First-principles data

We ran DD-PBE0 on HSE06 geometries on a defect pair of Ba on the Hf site and F on the O site in m-hafnium(IV) oxide (charge 0, spin 1/2, on the O site with 3 Hf at a mean 2.08 Å, about C1 symmetry, nucleus: Hf with 8 O at 2.04 to 2.88 Å, 2.16 Å from the atom with the most spin) (remark: this charge is never the stable one; the isotropic part lacks core polarization) and found that its A$_{iso}$(¹⁷⁷Hf) is -9.58 MHz and its axial part (A∥ − A$_{iso}$)/2 of the ¹⁷⁷Hf hyperfine tensor is -0.50 MHz.